Crystal & System & Method & Remark & Lasting energy change (of the relaxed slab and whatever left it, at rest, over the untouched slab and the free projectile) [eV] \\
\hline
initially clean buckled-dimer Si(100)-p(2×2) with 13.5 F atoms added per nm² & one impact of a neutral 15 eV Ar atom, incident along the normal, aimed at a point 0.1 Å from the highest atom, which is F, on a line that passes 0.10 Å from F 1.0 Å above the top and 1.01 Å from Si 0.2 Å below the top, slab at 0 K & PBEsol on r2SCAN geometries & not checked against measurements; one trajectory, not a mean & 3.23 \\
clean (-111) surface of monoclinic HfO$_{2}$ & one impact of a neutral 50 eV Kr atom, 0 K slab, normal-incidence trajectory whose line lies 0.80 Å from O 1.2 Å under the top and 1.59 Å from Hf 1.2 Å under the top & PBEsol on r2SCAN geometries & not checked against measurements; one trajectory, not a mean & 5.65 \\
amorphous SiO2 with 1.4 free OH per nm² & one impact of a neutral 50 eV Ar atom, incident at 30° from the normal, on a line that passes 1.65 Å from O 0.6 Å below the top and 1.90 Å from Si 1.2 Å below the top, slab at 0 K & r2SCAN+rVV10 on r2SCAN geometries & not checked against measurements; one trajectory, not a mean; a learned potential made the glass & 4.77 \\